First-principles data

K2BaMoWO8 in #160 / WC (remark: doubtful) / CBM effective mass: 4.29 m_0
Al4N3P in #8 / GGA-PBEsol / bulk modulus K: 150 GPa
Na2InRhCl6 in #146, in the unit cell of Na2LiRhCl6 / r²SCAN / lowest zone-centre optic mode frequency (negative when imaginary): 74.39 cm-1
BaMgAg2V2O8 in #147, uniaxially strained by +2.25% along [1-100], zero transverse strain / r²SCAN (remark: without LO-TO splitting) / maximum zone-center phonon frequency (no LO-TO splitting): 873 cm-1
LaSbS2F2 in Pmn21 / r²SCAN / calculated E_g: 2.1 eV
Sr2HfZrP4 in #10 / GGA-PBEsol / V/N: 22 Å^3/atom
Ge2SiC in Pmm2, +1.5% biaxial strain in the (001) plane / GGA-PBEsol / density of states within about 0.2 eV of the Fermi energy: 0.218 states/eV per atom / mean magnitude of the group velocity on the Fermi surface: 9.091 10⁵ m/s / direction-averaged Drude plasma frequency: 5.674 eV / product of resistivity and electron mean free path, averaged over directions: 15.10 10⁻¹⁶ Ω m²
RhCu3 in #47 / r²SCAN / electron-phonon mass enhancement parameter λ: 0.367 / mean free path l_e of conduction electrons at room temperature: 7.690 nm